1. RbAs3O4Cl2 (P1): r2SCANh volume 22.3 Å³/atom
2. monoclinic Cs2MgBr4 (#14): HSEsol volume 39.0 Å³/atom
3. hexagonal ordered Ta0.5Nb0.5C (#194): DFT-r2SCAN crystal density 11.09 g/cm³, cohesive energy per atom 8.09 eV per atom, N(E_F) 0.174 per eV per atom
4. orthorhombic VAs (#63): DFT-r2SCAN net spin moment 0.00 μB per atom